Hg2VO3(PO4) (space group Cm) was studied in r2SCAN meta-GGA, where its occupation n_5d per Hg atom equals 9.9, its mercury 5d band centre (filled states only, valence band top at zero) equals -4.89 eV, its occupation n_3d per V atom equals 2.9, its vanadium 3d band centre (filled states only, valence band top at zero) equals -3.81 eV, its occupation n_3p per P atom equals 1.0 and its phosphorus 3p band centre (filled states only, valence band top at zero) equals -5.41 eV.
Within r²SCAN+rVV10, La6Sn2AsTe3 (space group C2/m) is found to have an occupation n_5d per La atom of 2.0, an occupation n_4f per La atom of 0.1, an occupied La 4f band center relative to the Fermi level of -1.82 eV, an occupation n_5s per Sn atom of 1.3, an occupied Sn 5s band center relative to the Fermi level of -6.72 eV and an occupation n_5p per Sn atom of 3.0.